DFT results

VASP (rev-vdW-DF2) predicts that ATO-type SiO2 at 355 K and 1.6 bar (Xe alone) has an intracrystalline diffusion barrier of 0.601 RT and a common logarithm of the Henry constant in mmol per gram per bar of 1.13.